* Sr2SiSe5 (space group No. 8): DFT (PBEsol) mean bond length between the Sr site and its 10 nearest neighbours 3.351 Å